| Formula | Space group | System | Functional | Remark | Result |
|---|---|---|---|---|---|
| strontium hafnium titanium oxide Sr2HfTiO6 | C2/m, #12 | - | DFT-PBEsol | doubtful | orientationally averaged effective hole mass (harmonic average) 1.814 mₑ |
| ZrSe2 | - | sheet, on the lattice of SnSe2 | AM05 | - | calculated lowest direct band-gap energy E_dir 1.118 eV |
| CaMnSSe | Cm | - | DFT-PBEsol | - | orientationally averaged effective hole mass (harmonic average) 0.496 mₑ; maximum site-projected spin moment 4.142 Bohr magnetons |
| Rb2N2O3S3 | Pm, #6 | - | SCAN | doubtful: it includes the strain energy of another functional's geometry | ΔE_f -0.52 eV/atom |